Calculated properties

Ca4 Pd1 Zn3 (Pmm2) was studied in DFT-r2SCAN, where its imaginary part of the interband dielectric function at 3 eV equals 3.9 and its imaginary part of the interband dielectric function at 5 eV equals 3.3. Within DFT-r2SCAN, Y5ScZn6 (Cmmm) is found to have a L* (CIELAB colour) of 75, a CIE a* of 0.00, a b* value of 1 and a C* of 1.